Computed values

According to r2SCAN meta-GGA, WNi4Ru [F-43m] has a magnetic moment of 0.33 μB per atom.